Calculated properties

At the r²SCAN level, the hexagonal LaAu2Zn3(10-10) surface in P6/mmm, hexagonal shows a surface energy γ of 1.1 J m-2.

At the r²SCAN level, the trigonal LaGaTeO6(11-22) surface in P312, trigonal shows a surface energy γ of 1.2 J m-2.

At the r²SCAN level, the rhombohedral SnV6O12(10-11) surface in R-3, rhombohedral shows a surface energy γ of 0.9 J m-2.

According to r²SCAN, the orthorhombic Ba2La2O5(001) surface in Pbam, orthorhombic has a surface energy γ of 0.7 J m-2.

According to r²SCAN, the monoclinic Sc2Ti3Si4(30-2) surface in P2_1/c, monoclinic has a surface energy γ of 2.0 J m-2.

According to r²SCAN, the (331) surface of Ce2Zr2O7 in Fd-3m (remark: may be polar) has a surface energy γ of 1.2 J m-2.

According to r²SCAN+rVV10, the monoclinic BaSr2Sn3O9(11-1) surface in C2, monoclinic has a surface energy γ of 1.5 J m-2.

At the r²SCAN level, the orthorhombic SmMg2Ga4(015) surface in Immm, orthorhombic shows a surface energy γ of 0.9 J m-2.